BaSnO₃ (100) [Pm3̄m]/LaOS (201) [Cmce] interface / r2SCAN+rVV10 / work of separation per unit area 1.64 J m-2 / shortest nearest-neighbour distance across the interface 1.94 angstrom / interface dipole barrier -0.30 eV
C in place of Si at the interface of HfSi2(010) on Si(001), 1.69×10¹⁴ per cm² / r²SCAN (remark: another sort of site lies lower; the contact is strongly strained; a lone dopant may differ; an idealized interface; this method failed its lab check) / energy for Si-site substitution in the HfSi₂ interior with respect to the main interfacial site 1.22 eV / ΔE (main interface site → interstitial site in bulk HfSi₂) 0.33 eV